PBEsol gives Ni$_2$Al (Pnma) an incompressibility of 190 GPa.
HSE06 predicts that the Hf$_2$TiMoN$_2$(0 1 0) surface (Amm2) (slab thickness = 11.2 Å) has an E$_{vac}$ − E$_F$ of 3.72 eV.
HSEsol gives Pt5Cu (C2/m) a calculated energy band gap of 0.00 eV.
DD-r2SCANH predicts that Zn5HgS6 (P1) has a calculated energy band gap of 2.30 eV.
PBEsol predicts that a neutral Nb vacancy in NiNbO4 (I41md) (36-atom cell) (remark: doubtful: the moment doesn't fit the electron count, so bands are partly filled on this k-mesh) has a net spin magnetization integrated over the cell of 4.482 μ_B and a maximum spin magnetic moment on a single atom of 1.140 μ_B.
PBEsol+D3(BJ) predicts that Li incorporated on the Zn sublattice in Hg$_3$ZnSTe$_3$ (R3m) (site fraction 1/4) (remark: doubtful: it includes the strain energy of another functional's geometry) has a substitution energy of -0.77 eV.
r2SCAN predicts that Ir4CuAlGa2 (Amm2) has an average DOS within approximately ±0.4 eV of the Fermi level of 0.347 states/eV per atom and an E$_{mix}$ (ref. Ir$_4$CuGa$_3$ and Ir$_4$CuAl$_3$, both I4/mmm) of 2.697 meV atom⁻¹.
MACE-MPA-0+D3(BJ) (machine-learned potential) gives Al6P5Sb (C2) a volume of 21.3 Å^3/atom.
r2SCAN+SOC gives a neutral Te vacancy (site 6 of 8) in ordered Sn$_{0.5}$Ge$_{0.5}$Te (Cm) (supercell size: 48 atoms, reference: pure elements) (remark: doubtful: it includes the strain energy of another functional's geometry) a defect formation enthalpy ΔH$_f$ of 2.35 eV.
rVV10 predicts that Fe incorporated on the Mn sublattice in MnTe$_2$ (P-3m1) (site fraction 1/9) has a lattice constant a of 3.891 angstrom, a unit-cell parameter c of 6.048 angstrom, an average bond length at the dopant site (6 nearest neighbors) of 2.641 angstrom and a change in cell volume per atom of -1.236 %.
PBEsol gives a neutral Si vacancy in CaSiN2 (I-42d) (64-atom cell) a net spin magnetization integrated over the cell of 2 μ_B and a maximum spin magnetic moment on a single atom of 0.293 μ_B.
r2SCAN gives a neutral Ti vacancy (15-fold site) in Ti$_5$Pt$_3$ (P6$_3$/mcm) (32-atom simulation cell) an average DOS within approximately ±0.4 eV of the Fermi level of 1.027 states/eV per atom.